First-principles data

formula & symmetry & functional & result \\
\hline
WLu$_2$O$_6$ & C2/c & r2SCAN & hole effective mass along [001] 0.87 m_0 \\
Sn$_7$Ni$_2$Ca$_3$ & Cmmm & r2SCAN & spectral position of the reflectivity minimum 550 nm; reflectance at the dip 48 % \\